DFT results

low-density a-InGaZnO<sub>4</sub> (ρ = 5.53 g/cm³), H atom (of a hydroxyl; nearest O at 0.984 and 1.82 Å; its O has Ga at 1.87 Å (which has 3 O), In at 2.18 Å (5 O)) at an O vacancy holding two H (charge +2; as one H on metal and a hydroxyl; the missing O was bonded to 3 In and 1 Ga; nearest metals Ga at 1.9 Å, In at 2.3 Å, In at 2.4 Å, In at 2.6 Å and In at 3.5 Å) by LAK on r²SCAN geometries (remark: such values missed their lab check, which had only other elements; a learned potential made the glass; includes a lasting rearrangement of the glass) → quadrupole coupling C_Q of ²H 0.236 MHz, field-gradient asymmetry η 0.10